monoclinic NbCuTe2 (P21/m, no. 11)
functional: r²SCAN+rVV10
position of the highest-frequency line in the Nb-93 NQR spectrum: 5.05 MHz

tetragonal Nb2YSi2C (P4/mmm, no. 123)
functional: r²SCAN+rVV10
position of the highest-frequency line in the Nb-93 NQR spectrum: 23.83 MHz